DFT results

At the r2SCAN+D3(BJ) level, MgCdHf2O6 (Amm2) (remark: doubtful: the cell and its end members may not have kept one structure) shows a CdHfO3–MgHfO3 mixing energy (Cmcm endmembers as reference) of 8.195 meV/atom.